DFT results

- clean (111) surface of Pt, reaction Ru(dmbd)(CO)3 → C9H9O3Ru* + H* (dissociative adsorption; dmbd = 2,3-dimethylbutadiene), 1.07 nm² supercell: rev-vdW-DF2//r2SCAN+rVV10 (remark: not checked against measurements; a bond of the adsorbed molecule has already changed; its electronic state is in doubt) E_ads before reaction (negative = bound) -2.28 eV
- α-cristobalite SiO2(101) with 4.9 single Si-OH groups per nm², reaction O-Co(iPr-amd)* + H2 → O-CoH* + HiPr-amd (co-reactant's ligand exchange; following O-H* + Co(iPr-amd)2 → O-Co(iPr-amd)* + HiPr-amd; the grafted Co is bonded to one O and one OH of the surface; iPr-amd = N,N'-diisopropylacetamidinato), 1.63 nm² supercell: rev-vdW-DF2//r2SCAN+rVV10 (remark: not checked against measurements; the reference surface isn't in its lowest form; the reference surface relaxed to a lower form) E_ads before reaction (negative = bound) -0.06 eV, overall reaction energy, from separated reactants to separated products 1.57 eV, E_rxn at the most stable site found (separated products vs. separated reactants) 1.38 eV, ΔE_rxn from the separated reactants to the adsorbed products, prior to desorption -0.13 eV, E_des of the gaseous product 1.70 eV
- CuCl2 surface with (001) orientation, ligand transfer Cl* + Sn(acac)2 → acac* + SnCl(acac), which hands acac to a top Cu atom (originally bonded to 4 Cl), 1.67 nm² supercell: r2SCAN+rVV10 (remark: not checked against measurements; a lower magnetic state may exist; its electronic state is in doubt; the gas is oxidised by the surface as it binds) E_ads before reaction (negative = bound) -1.72 eV
- (111) surface of germanium with one H atop every top-layer Ge atom, etch step I(g) → I (on the site's own Ge), with none of the surface's bonds parted (the first reaction of I• near the Ge-Ge back bond of (*Ge)3GeI), 1.25 nm² supercell: HSE06-D3(BJ)//r2SCAN+rVV10 with a ωB97M-V cluster correction (remark: not checked against measurements; without the halogen atom's spin-orbit coupling) E_ads before reaction (negative = bound) -0.41 eV
- Si(100)-(2×1):H with one H per dimer atom, etch step (*Si)2(*SiH)SiBr + HBr(g) → (*Si)(*SiH)SiBr2 + *SiH (HBr breaking the Si-Si back bond), cell area 1.18 nm²: HSE06-D3(BJ)//r2SCAN+rVV10 (remark: not checked against measurements) adsorption energy E_ads before reaction (negative = exothermic) -0.25 eV, E(product) − E(separated reactants) -0.07 eV
- hydroxylated bixbyite In2O3(111) (3.4 bridging OH nm⁻²), reaction OH* + phenol → OPh* + H2O (surface group's replacement), 1.78 nm² supercell: HSE06-D3(BJ)//r2SCAN+rVV10 (remark: not checked against measurements) E_ads before reaction (negative = bound) -1.59 eV, E_rxn at the most stable site found (separated products vs. separated reactants) -0.91 eV
- pristine (0001) facet of β-phase Si3N4, etch step SF6(g) → F (on 1 Si) + SF5 (on 1 N and 1 Si) (SF6 breaking its S-F bond), cell area 1.50 nm²: HSE06-D3(BJ)//r2SCAN+rVV10 (remark: not checked against measurements; the surface is metastable, as it has a lower form) adsorption energy E_ads before reaction (negative = exothermic) -0.24 eV, E(product) − E(separated reactants) -4.19 eV
- InF3 surface with (01-12) orientation, ligand transfer F* + SOCl2 → Cl* + SOFCl, which hands Cl to a top In atom (originally bonded to 6 F), 1.17 nm² supercell: rev-vdW-DF2//r2SCAN+rVV10 (remark: not checked against measurements) E_ads before reaction (negative = bound) -0.49 eV, net reaction energy including product desorption, relative to the separated reactants -0.33 eV, ΔE_rxn (separated reactants → adsorbed products, before desorption) -0.48 eV, desorption energy (E_des) of the gas-phase product 0.15 eV
- hydroxylated monoclinic-phase HfO2 (-111), OH site density 2.3 per nm² terminal plus 2.3 per nm² bridging, reaction O-H* + VO(OiPr)3 → O-VO(OiPr)2* + iPrOH (first ligand exchange), 1.31 nm² supercell: ωB97M-V//r2SCAN+rVV10 (remark: not checked against measurements) E_ads before reaction (negative = bound) -2.79 eV, overall reaction energy, from separated reactants to separated products -2.62 eV, ΔE_rxn from the separated reactants to the adsorbed products, prior to desorption -2.24 eV
- (100) ScF3 at the fivefold site, ligand transfer F* + BCl3 → Cl* + BFCl2, which hands Cl to a top Sc atom (originally bonded to 5 F; already with 2 Cl in place of as many F), 1.62 nm² supercell: rev-vdW-DF2//r2SCAN+rVV10 (remark: not checked against measurements) E_ads before reaction (negative = bound) -1.00 eV
- bare TiN(100) surface, reaction SiH2(NHtBu)2 → SiH2(NHtBu)* + NHtBu* (dissociative adsorption), 1.16 nm² supercell: r2SCAN+rVV10 (remark: not checked against measurements; its electronic state is in doubt) E_ads before reaction (negative = bound) -2.53 eV, energy of the product relative to the separated reactants -1.33 eV, energy of the product at the best site found, relative to the separated reactants -1.48 eV
- HfF4 surface with (100) orientation, ligand transfer F* + BCl3 → Cl* + BFCl2, which hands Cl to a top Hf atom (originally bonded to 6 F; already with 1 Cl in place of as many F), 1.52 nm² supercell: RPBE//r2SCAN+rVV10 (remark: not checked against measurements) E_ads before reaction (negative = bound) 0.81 eV, net reaction energy including product desorption, relative to the separated reactants 0.40 eV, ΔE_rxn (separated reactants → adsorbed products, before desorption) 0.88 eV, desorption energy (E_des) of the gas-phase product -0.48 eV
- LaF3(0001), ligand transfer F* + BBr3 → Br* + BFBr2, which hands Br to a top La atom (originally bonded to 9 F), 1.33 nm² cell: ωB97M-V//r2SCAN+rVV10 (remark: not checked against measurements) E_ads before reaction (negative = bound) -1.56 eV, net reaction energy including product desorption, relative to the separated reactants -1.00 eV, ΔE_rxn (separated reactants → adsorbed products, before desorption) -2.32 eV, desorption energy (E_des) of the gas-phase product 1.31 eV
- GaN(10-10) with every surface Ga capped by one NH2 and every surface N by one H, reaction N-H* + SiH3(NiPr2) → N-SiH3* + HNiPr2 (first ligand exchange), cell area 0.99 nm²: HSE06-D3(BJ)//r2SCAN+rVV10 (remark: not checked against measurements) adsorption energy E_ads of the reactant (negative = exothermic) -0.69 eV, energy of the separated products relative to the separated reactants -0.27 eV, ΔE from infinitely separated reactants to infinitely separated products for the best of the sites tested -0.42 eV, energy of the adsorbed products relative to the separated reactants, prior to desorption -0.59 eV, desorption energy E_des of the gaseous product 0.32 eV
- clean (110) surface of GaAs strained in-plane by +1.5%, reaction AsH3(g) → AsH2* + H* (dissociative adsorption; AsH2 goes to the Ga atom and H to the As atom) at two bonded surface atoms (bare Ga and bare As), 1.39 nm² supercell: rev-vdW-DF2//r2SCAN+rVV10 (remark: not checked against measurements) E_ads before reaction (negative = bound) -0.51 eV, energy of the product relative to the separated reactants -0.61 eV
- hydroxylated wurtzite ZnO(0001) (5.6 bridging OH nm⁻²), reaction O-In(acac)2* + H2O → O-In(OH)(acac)* + Hacac (co-reactant's ligand exchange; following O-H* + In(acac)3 → O-In(acac)2* + Hacac; the grafted In is bonded to one O and one OH of the surface), 1.08 nm² supercell: RPBE//r2SCAN+rVV10 (remark: not checked against measurements; the polar slab has an unscreened field) E_ads before reaction (negative = bound) -0.48 eV, overall reaction energy, from separated reactants to separated products -0.25 eV, E_rxn at the most stable site found (separated products vs. separated reactants) -0.23 eV, ΔE_rxn from the separated reactants to the adsorbed products, prior to desorption 0.12 eV, E_des of the gaseous product -0.37 eV
- clean Re(0001) slab, etch step CH3F(g) → CH3 (on 3 Re) + F (on 3 Re) (CH3F breaking its C-F bond), 1.05 nm² supercell: RPBE//r2SCAN+rVV10 (remark: not checked against measurements) E_ads before reaction (negative = bound) 0.18 eV, E(product) − E(separated reactants) -0.78 eV
- otherwise H-covered 4H-SiC(11-20), reaction SiH3CH3(g) → SiH2CH3* + H* (dissociative adsorption; SiH2CH3 goes to the C atom and H to the Si atom) at two bonded surface atoms (bare Si and bare C), 1.07 nm² cell: rev-vdW-DF2//r2SCAN+rVV10 (remark: not checked against measurements) adsorption energy E_ads of the reactant (negative = exothermic) -0.57 eV, energy of reaction from isolated reactants to product -2.59 eV
- fluorinated (110) surface of rutile SnO2 bearing 9.3 F atoms per nm², ligand transfer F* + AlCl(CH3)2 → Cl* + AlF(CH3)2, which hands Cl to a top Sn atom (originally bonded to 5 O and 1 F), 1.29 nm² supercell: RPBE//r2SCAN+rVV10 (remark: not checked against measurements; its electronic state is in doubt; sensitive to the slab's thickness) E_ads before reaction (negative = bound) -1.07 eV
- fluorinated alpha-Al2O3(0001), 10.2 F/nm², ligand transfer F* + In(CH3)3 → CH3* + InF(CH3)2, which hands CH3 to a top Al atom (originally bonded to 2 O and 2 F), 1.37 nm² supercell: r2SCAN+rVV10 (remark: not checked against measurements; the starting site has a lower form) E_ads before reaction (negative = bound) -1.40 eV, net reaction energy including product desorption, relative to the separated reactants 0.36 eV, ΔE_rxn (separated reactants → adsorbed products, before desorption) -1.46 eV, desorption energy (E_des) of the gas-phase product 1.82 eV
- bare InAs(110) surface, etch step *InBr + Br2(g) → *InBr-Br + Br (on 1 As), where Br is shared with In (Br2 splitting its Br-Br bond; once the site has reacted with 1 Br2), 1.57 nm² supercell: rev-vdW-DF2//r2SCAN+rVV10 (remark: not checked against measurements) E_ads before reaction (negative = bound) -0.96 eV
- clean anatase TiO2(101) surface, reaction Ta(NMe2)5 → Ta(NMe2)4* + NMe2* (dissociative adsorption), 1.16 nm² supercell: RPBE//r2SCAN+rVV10 (remark: not checked against measurements) E_ads before reaction (negative = bound) 1.80 eV, energy of the product relative to the separated reactants 0.64 eV, energy of the product at the best site found, relative to the separated reactants 1.68 eV
- unmodified (001) face of monoclinic-phase WO3, etch step Cl2(g) → Cl (on 1 O) + Cl (on 1 W) (Cl2 breaking its Cl-Cl bond), 1.08 nm² supercell: rev-vdW-DF2//r2SCAN+rVV10 (remark: not checked against measurements) E_ads before reaction (negative = bound) -0.40 eV, E(product) − E(separated reactants) 0.53 eV
- clean (110) surface of InSb, reaction Zn(CH3)2(g) → ZnCH3* + CH3* (dissociative adsorption; ZnCH3 goes to the Sb atom and CH3 to the In atom) at two bonded surface atoms (bare In and bare Sb), 1.80 nm² supercell: RPBE//r2SCAN+rVV10 (remark: not checked against measurements) E_ads before reaction (negative = bound) 0.27 eV, energy of the product relative to the separated reactants 0.00 eV